DFT results

With r2SCAN meta-GGA, we obtain for orthorhombic Au4SiBi (No. 63) an Au 5d PDOS per atom integrated over occupied states of 9.7, a band center ε_5d − EF of occupied Au states of -4.90 eV, a Si 3p PDOS per atom integrated over occupied states of 3.0, a band center ε_3p − EF of occupied Si states of -4.45 eV, a Bi 6s PDOS per atom integrated over occupied states of 2.0 and a band center ε_6s − EF of occupied Bi states of -11.08 eV.

With r2SCAN meta-GGA, we obtain for tetragonal Ag4SiP8 (No. 88) an Ag 4d PDOS per atom integrated over occupied states of 9.8, a silver 4d band centre (filled states only, valence band top at zero) of -4.29 eV, a Si 3p PDOS per atom integrated over occupied states of 2.5, a silicon 3p band centre (filled states only, valence band top at zero) of -5.53 eV, a P 3p PDOS per atom integrated over occupied states of 3.6 and a phosphorus 3p band centre (filled states only, valence band top at zero) of -4.14 eV.

Calculations on LiP (P212121) with r2SCAN meta-GGA yield a P 3p PDOS per atom integrated over occupied states of 3.9 and a phosphorus 3p band centre (filled states only, valence band top at zero) of -3.38 eV.

With r2SCAN meta-GGA, we obtain for La2Pt2Sn (P4/mbm) a Sn 5s PDOS per atom integrated over occupied states of 1.5, a band center ε_5s − EF of occupied Sn states of -7.28 eV, a Sn 5p PDOS per atom integrated over occupied states of 2.7 and a band center ε_5p − EF of occupied Sn states of -2.37 eV.

Calculations on orthorhombic CuInZrTeSe2 (No. 63) with r2SCAN+rVV10 yield a Te 5s PDOS per atom integrated over occupied states of 1.7, a band center ε_5s − EF of occupied Te states of -11.96 eV, a Te 5p PDOS per atom integrated over occupied states of 4.5, a band center ε_5p − EF of occupied Te states of -3.47 eV, a Se 4p PDOS per atom integrated over occupied states of 4.6 and a band center ε_4p − EF of occupied Se states of -3.74 eV.

With r2SCAN meta-GGA, we obtain for tetragonal YAgSb2 (No. 129) an Y 4d PDOS per atom integrated over occupied states of 2.2, a band center ε_4d − EF of occupied Y states of -2.53 eV, an Ag 4d PDOS per atom integrated over occupied states of 9.8, a band center ε_4d − EF of occupied Ag states of -4.83 eV, a Sb 5s PDOS per atom integrated over occupied states of 1.6 and a band center ε_5s − EF of occupied Sb states of -9.38 eV.

Calculations on monoclinic Mg2Zn2Ga3 (No. 12) with r2SCAN meta-GGA yield a Zn 3d PDOS per atom integrated over occupied states of 10, a band center ε_3d − EF of occupied Zn states of -7.85 eV, a Ga 4s PDOS per atom integrated over occupied states of 1.4, a band center ε_4s − EF of occupied Ga states of -5.89 eV, a Ga 4p PDOS per atom integrated over occupied states of 2.6 and a band center ε_4p − EF of occupied Ga states of -3.68 eV.

With r2SCAN meta-GGA, we obtain for orthorhombic AgBiOF2 (No. 63) an Ag 4d PDOS per atom integrated over occupied states of 9.9, a silver 4d band centre (filled states only, valence band top at zero) of -1.98 eV, a Bi 6s PDOS per atom integrated over occupied states of 1.8, a bismuth 6s band centre (filled states only, valence band top at zero) of -8.90 eV, a Bi 6p PDOS per atom integrated over occupied states of 1.2 and a bismuth 6p band centre (filled states only, valence band top at zero) of -4.88 eV.

With r2SCAN+rVV10, we obtain for C22H24N4O4Zn (P-1) a N 2p PDOS per atom integrated over occupied states of 3.4, a nitrogen 2p band centre (filled states only, valence band top at zero) of -4.60 eV, a H 1s PDOS per atom integrated over occupied states of 0.7, a hydrogen 1s band centre (filled states only, valence band top at zero) of -5.69 eV, a Zn 3d PDOS per atom integrated over occupied states of 10 and a zinc 3d band centre (filled states only, valence band top at zero) of -4.11 eV.

Calculations on cubic Nb4Ga2C (No. 227) with r2SCAN meta-GGA yield a Nb 4d PDOS per atom integrated over occupied states of 4.1, a band center ε_4d − EF of occupied Nb states of -2.53 eV, a Ga 4s PDOS per atom integrated over occupied states of 1.0, a band center ε_4s − EF of occupied Ga states of -7.14 eV, a Ga 4p PDOS per atom integrated over occupied states of 2.2 and a band center ε_4p − EF of occupied Ga states of -2.88 eV.

With r2SCAN+rVV10, we obtain for monoclinic RbBiMnSe3 (No. 11) a Rb 4p PDOS per atom integrated over occupied states of 6.0, a rubidium 4p band centre (filled states only, valence band top at zero) of -10.66 eV, a Bi 6s PDOS per atom integrated over occupied states of 2.0, a bismuth 6s band centre (filled states only, valence band top at zero) of -9.97 eV, a Bi 6p PDOS per atom integrated over occupied states of 2.3 and a Mn 3d PDOS per atom integrated over occupied states of 5.4.

With r2SCAN meta-GGA, we obtain for tetragonal LaCo2Sn2 (No. 129) a La 5d PDOS per atom integrated over occupied states of 2.2, a band center ε_5d − EF of occupied La states of -2.29 eV, a La 4f PDOS per atom integrated over occupied states of 0.2, a band center ε_4f − EF of occupied La states of -1.40 eV, a Co 3d PDOS per atom integrated over occupied states of 7.8 and a band center ε_3d − EF of occupied Co states of -2.08 eV.

With r2SCAN meta-GGA, we obtain for Mg2PdPt (Fm-3m) a Pd 4d PDOS per atom integrated over occupied states of 9.6, a band center ε_4d − EF of occupied Pd states of -3.21 eV, a Pt 5d PDOS per atom integrated over occupied states of 9.4 and a band center ε_5d − EF of occupied Pt states of -3.36 eV.

With r2SCAN meta-GGA, we obtain for La2Ni4GaGe3 (P-4m2) a La 5d PDOS per atom integrated over occupied states of 2.3, a band center ε_5d − EF of occupied La states of -2.74 eV, a La 4f PDOS per atom integrated over occupied states of 0.2, a band center ε_4f − EF of occupied La states of -1.83 eV, a Ni 3d PDOS per atom integrated over occupied states of 8.9 and a band center ε_3d − EF of occupied Ni states of -1.91 eV.

With r2SCAN meta-GGA, we obtain for PuRh3 (Pm-3m) a Pu 6d PDOS per atom integrated over occupied states of 2.8, a band center ε_6d − EF of occupied Pu states of -3.15 eV, a Pu 5f PDOS per atom integrated over occupied states of 5.1, a band center ε_5f − EF of occupied Pu states of -1.45 eV, a Rh 4d PDOS per atom integrated over occupied states of 8.2 and a band center ε_4d − EF of occupied Rh states of -2.60 eV.

Calculations on Sr4InSnN2 (Amm2) with r2SCAN+rVV10 yield a Sn 5p PDOS per atom integrated over occupied states of 3.1, a band center ε_5p − EF of occupied Sn states of -1.72 eV, a N 2p PDOS per atom integrated over occupied states of 4.8 and a band center ε_2p − EF of occupied N states of -0.94 eV.

With r2SCAN meta-GGA, we obtain for trigonal LaYCu2Ge2 (No. 164) a La 5d PDOS per atom integrated over occupied states of 2.1, a band center ε_5d − EF of occupied La states of -2.51 eV, a La 4f PDOS per atom integrated over occupied states of 0.2, a band center ε_4f − EF of occupied La states of -1.75 eV, an Y 4d PDOS per atom integrated over occupied states of 2.0 and a band center ε_4d − EF of occupied Y states of -2.77 eV.

With r2SCAN+rVV10, we obtain for trigonal K3Ag2CdCl9 (No. 164) a K 3p PDOS per atom integrated over occupied states of 6.0, a band center ε_3p − EF of occupied K states of -12.77 eV, an Ag 4d PDOS per atom integrated over occupied states of 9.5, a band center ε_4d − EF of occupied Ag states of -3.62 eV, a Cd 4d PDOS per atom integrated over occupied states of 10 and a band center ε_4d − EF of occupied Cd states of -7.74 eV.

With r2SCAN meta-GGA, we obtain for tetragonal La2NiAgC (No. 123) an Ag 4d PDOS per atom integrated over occupied states of 9.7, a band center ε_4d − EF of occupied Ag states of -5.36 eV, a C 2p PDOS per atom integrated over occupied states of 3.3 and a band center ε_2p − EF of occupied C states of -3.16 eV.

With r2SCAN meta-GGA, we obtain for orthorhombic Ti2O (No. 58) a Ti 3d PDOS per atom integrated over occupied states of 2.8, a band center ε_3d − EF of occupied Ti states of -1.85 eV, an O 2p PDOS per atom integrated over occupied states of 4.9 and a band center ε_2p − EF of occupied O states of -7.39 eV.

With r2SCAN meta-GGA, we obtain for W2Ni3Si (Amm2) a W 5d PDOS per atom integrated over occupied states of 5.1, a band center ε_5d − EF of occupied W states of -2.93 eV, a Ni 3d PDOS per atom integrated over occupied states of 8.8, a band center ε_3d − EF of occupied Ni states of -2.57 eV, a Si 3p PDOS per atom integrated over occupied states of 3.0 and a band center ε_3p − EF of occupied Si states of -5.63 eV.

With r2SCAN+rVV10, we obtain for monoclinic C4H4MnN8O2 (No. 14) a N 2p PDOS per atom integrated over occupied states of 3.0, a nitrogen 2p band centre (filled states only, valence band top at zero) of -5.94 eV, a H 1s PDOS per atom integrated over occupied states of 0.6 and a hydrogen 1s band centre (filled states only, valence band top at zero) of -7.87 eV.

Calculations on CoRhIr (Imm2) with r2SCAN meta-GGA yield a Co 3d PDOS per atom integrated over occupied states of 7.6, a band center ε_3d − EF of occupied Co states of -2.61 eV, a Rh 4d PDOS per atom integrated over occupied states of 8.2, a band center ε_4d − EF of occupied Rh states of -3.34 eV, an Ir 5d PDOS per atom integrated over occupied states of 7.9 and a band center ε_5d − EF of occupied Ir states of -3.67 eV.

Calculations on cubic MgRhIrIn (No. 216) with r2SCAN meta-GGA yield a Rh 4d PDOS per atom integrated over occupied states of 8.6, a band center ε_4d − EF of occupied Rh states of -2.03 eV, an Ir 5d PDOS per atom integrated over occupied states of 8.4, a band center ε_5d − EF of occupied Ir states of -2.15 eV, an In 5s PDOS per atom integrated over occupied states of 1.2 and a band center ε_5s − EF of occupied In states of -6.49 eV.